{"formula": "InGaZnO4 in the amorphous state", "case": "Zn atom (neighbours O at 1.86, 1.88 and 1.91 Å; nearest metal Zn at 2.74 Å; 2.52 Å from the defect) at an O vacancy (charge +2; the missing O was bonded to 1 In, 1 Ga and 2 Zn; nearest metals Zn at 1.9 Å, Ga at 2.1 Å, Zn at 2.5 Å, In at 3.0 Å and Ga at 3.1 Å)", "xc": "r2SCAN ΔSCF", "remark": "not checked against measurements; a learned potential made the glass; without the cell's charged background, about 0.2 eV higher per unit of positive charge", "Zn 2p BE shift vs. mean Zn BE of the defect-free film [eV]": 1.16}